Computed values

4H-SiC, magnesium-on-carbon substitution, 4H polytype, quasi-cubic (k) C site, neutral, Mg relaxed off the site, like an interstitial beside a vacancy, 1e20 defects/cm³, averaged over directions; PBEsol (partly with r2SCAN force constants) + T-matrix and Boltzmann transport (remark: the same calculation in r2SCAN missed its lab check; from a small supercell, whose images affect the defect strongly); lattice thermal conductivity κ_L at 200 K 240 W/m·K; lattice thermal conductivity κ_L at 400 K 107 W/m·K; lattice thermal conductivity κ_L at 600 K 74.8 W/m·K